Al in Fm-3m, +3.38% shear strain between [001] and [110]
functional: r2SCAN+D4
density of states within about 0.2 eV of the Fermi level: 0.344 states/eV per atom
mean Fermi velocity: 15.40 10⁵ m/s
energy relative to the unstrained cell: 3.161 meV/atom
shear stress: 2.312 GPa

Ni3Cd in Pmm2
functional: DFT-LDA
density of states within about 0.2 eV of the Fermi level: 1.376 states/eV per atom
mean Fermi velocity: 1.847 10⁵ m/s
spin polarisation near the Fermi level: -36.55 %
largest spin moment on one atom: 0.269 μB

Al2W3 in R-3m
functional: HSE06 hybrid DFT
calculated band gap: 0.00 eV

Mn2GeBr6 in P-31m, P-31m order with 67% unlike pairs
functional: r2SCAN+rVV10
largest spin moment on one atom: 4.509 μB

In2TiFCl4 in P4/mmm
functional: SevenNet-l3i5 (machine-learned potential)
bulk modulus: 19 GPa

LiIr2NaO6 in R3
functional: mBEEF
formation energy: -1.13 eV per atom

MoCo2Pt in P4/mmm
functional: r2SCAN meta-GGA
density of states within about 0.2 eV of the Fermi level: 0.884 states/eV per atom
mean Fermi velocity: 3.223 10⁵ m/s
spin polarisation near the Fermi level: 48.10 %
shear modulus (Hill average): 112.7 GPa
Young's modulus (Hill average): 290.6 GPa
elastic constant C11: 383.7 GPa

CaCu4In in F-43m, biaxially strained by +1% in the (110) plane
functional: DFT (PBEsol)
calculated band gap: 0.00 eV

Sr3SiH2 in Cmcm
functional: HSE06 hybrid DFT
formation energy: -0.45 eV per atom

Li2CdSnS4 in I-42m
functional: r2SCAN meta-GGA
electron effective mass: 0.27 electron masses

TiCr2AlC2 (chromium titanium aluminium carbide) in P6_3/mmc, +2% axial strain in the [0001] direction
functional: TASK
magnetic moment: 0.63 μB per atom

Ba4Zn2PNAs2 in Pm, biaxially strained by -1% in the (001) plane
functional: DFT (PBEsol)
remark: doubtful
electron effective mass: 0.31 electron masses